First-principles data

compound & space group & system & method & remark & substitution energy [eV] \\
\hline
Cs$_{2}$MnFeC$_{6}$N$_{6}$ & I4/mmm, tetragonal & point defect $\mathrm{B_{C}}$, substitution level 1/12 & DFT-LDA & doubtful: it includes the strain energy of another functional's geometry & -0.22 \\